Simulation summary

## Ir2In2B (#12)
HSE12s+SOC results
density of electronic states g(E) within roughly 0.4 eV on either side of the Fermi level: 0.276 states/eV per atom

## Zr4V3CrGe4 (C2/m), at 10 GPa
r2SCAN+rVV10 results
density of electronic states g(E) within roughly 0.4 eV on either side of the Fermi level: 0.434 states/eV per atom